Within r²SCAN, TiYGe in P4/nmm, No. 129 is found to have a formation energy of -0.80 eV/atom.

Zr3ScRu4 in Im-3m was studied in PET-OMAD-S (machine-learned potential), where its formation energy equals -0.66 eV/atom.

Within r²SCAN, Ti3HfC4 in P4/mmm, No. 123 is found to have a formation energy of -1.02 eV/atom.

Within MACE-MPA-0 (machine-learned potential), GaInP2 in P4/mmm, No. 123 is found to have a formation energy of 0.02 eV/atom.